DFT results

According to HSE06, the Y–vacancy complex (YHf–VO) in zircon-type hafnium silicate (lowest-energy structure taken separately for each charge) (remark: not checked against measurements) has a relaxation volume in charge state +1 with the Fermi level at the valence band maximum of 8.2 Å³, a relaxation volume for q = +1, E_F at the CBM of 12.1 Å³, a change in formation energy per unit tensile biaxial strain in the (001) plane for charge state +1 with the Fermi level at the valence band maximum of -128 meV/%, a minimum ∂E_form/∂ε over orientations, uniaxial tension along [100] with lateral relaxation, charge state +1, Fermi level at E_v of -116 meV/% and a strain coefficient of the formation energy (tension positive) for uniaxial loading along [100] with free lateral relaxation, most positive over orientations, charge +1, Fermi level at E_V of -6 meV/%.

At the r²SCAN level, a La substitutional on Hf (LaHf) in HZO (HfZrO4) (space group Pc, No. 7) (spin magnetic moments of 1 and 0 μB in charge states 0 and -1, respectively) (remark: the same atoms are lower as another defect; from an extrapolated curve; such values missed their lab check) shows a structural relaxation energy of the q = 0 state from the atomic positions of the q = -1 state of 0.73 eV and a Huang–Rhys factor S for relaxation in charge state 0 from the geometry of charge state -1 of 22.

At the r2SCAN (VASP) level, interstitial copper at an intrinsic stacking fault on the (111) plane of cubic silicon carbide (SiC) (space group F-43m, No. 216) (q = +1) shows a Bader charge of Cu at the lowest-energy site in the fault of 0.3 e, a closest copper–carbon contact at the energetically preferred site inside the fault of 1.952 Å, a Q_Bader(Cu), far from the fault of 0.3 e and a minimum Cu–C distance far from the fault plane of 1.967 Å.

According to r2SCAN on PBEsol geometries, Cl occupying an interstitial site at a ⟨100⟩ dislocation of edge character in cubic tungsten (W) (space group Im-3m, No. 229) (b = ⟨100⟩, ξ ∥ ⟨011⟩, (011) glide plane, defect repeated periodically every 8.9 Å along the line) (remark: this method missed its lab check) has a defect–dislocation binding energy, positive for attraction of 8.04 eV.